Crystal & System & Theory & Remark & Result \\
\hline
one hydrogen atom introduced into the amorphous Ru₅₀Ta₅₀ structure & averaged over cells & r2SCAN meta-GGA & this method missed its lab check on diffusion barriers; a learned potential made the glass & zero-point correction to the solution energy at the most stable site (from H2 gas) 0.09 eV; zero-point correction to the activation energy of permeation (from H2 gas) 0.08 eV; zero-point correction to the activation energy of diffusion -0.01 eV \\
one chlorine atom introduced into the amorphous WSi₂ structure & averaged over cells & r2SCAN meta-GGA & not checked against measurements; the glass itself settled at a site, which makes this unsure; a site's energy may be too low, if the glass itself settled; a most stable site has a host atom moved to another place, and a lower one may have been missed; a learned potential made the glass & zero-point correction to the solution energy at the most stable site (from Cl2 gas) 0.03 eV \\
one oxygen atom introduced into the amorphous TiSi structure & averaged over cells & r2SCAN meta-GGA & not checked against measurements; a site's energy may be too low, if the glass itself settled; a most stable site has a host atom moved to another place, and a lower one may have been missed; a learned potential made the glass & zero-point correction to the solution energy at the most stable site (from triplet O2 gas) 0.03 eV; zero-point correction to the activation energy of diffusion -0.02 eV \\
an extra Cl atom in amorphous Ta36Si14N50 & mean over cells & r2SCAN meta-GGA & not checked against measurements; a most stable site has a host atom moved to another place, and a lower one may have been missed; the glass itself settled at a site, which makes this unsure; a learned potential made the glass & zero-point correction to the solution energy at the most stable site (from Cl2 gas) 0.03 eV \\
an extra O atom in amorphous Al60Ti40 & mean over cells & r2SCAN meta-GGA & not checked against measurements; a learned potential made the glass & zero-point correction to the solution energy at the most stable site (from triplet O2 gas) 0.03 eV; zero-point correction to the activation energy of permeation (from triplet O2 gas) 0.01 eV; zero-point correction to the activation energy of diffusion -0.02 eV \\
one chlorine atom introduced into the amorphous Ta₄N₅ structure & averaged over cells & r2SCAN meta-GGA & not checked against measurements; a most stable site has a host atom moved to another place, and a lower one may have been missed; the glass itself settled at a site, which makes this unsure; a learned potential made the glass & zero-point correction to the solution energy at the most stable site (from Cl2 gas) 0.04 eV \\
one fluorine atom introduced into the amorphous Ti₄₂Si₈N₅₀ structure & averaged over cells & r2SCAN meta-GGA & not checked against measurements; a most stable site has a host atom moved to another place, and a lower one may have been missed; a learned potential made the glass & zero-point correction to the solution energy at the most stable site (from F2 gas) 0.02 eV; zero-point correction to the activation energy of diffusion 0.00 eV \\
one oxygen atom introduced into the amorphous Ru₇₂B₂₈ structure & averaged over cells & r2SCAN meta-GGA & not checked against measurements; a learned potential made the glass & zero-point correction to the solution energy at the most stable site (from triplet O2 gas) 0.05 eV \\
an extra N atom in amorphous Ta36Si14N50 & mean over cells & r2SCAN meta-GGA & not checked against measurements; the glass itself settled at a site, which makes this unsure; a cell of the glass isn't fully settled; a learned potential made the glass & zero-point correction to the solution energy at the most stable site (from N2 gas) 0.04 eV \\
one hydrogen atom introduced into the amorphous Ta₂N structure & averaged over cells & r2SCAN meta-GGA & not checked against measurements; a learned potential made the glass & zero-point correction to the solution energy at the most stable site (from H2 gas) 0.07 eV; zero-point correction to the activation energy of permeation (from H2 gas) 0.05 eV; zero-point correction to the activation energy of diffusion -0.02 eV \\
one fluorine atom introduced into the amorphous Ta₃₆Si₁₄N₅₀ structure & averaged over cells & r2SCAN meta-GGA & not checked against measurements; a cell of the glass isn't fully settled; a learned potential made the glass & zero-point correction to the solution energy at the most stable site (from F2 gas) 0.04 eV; zero-point correction to the activation energy of permeation (from F2 gas) 0.02 eV; zero-point correction to the activation energy of diffusion -0.02 eV \\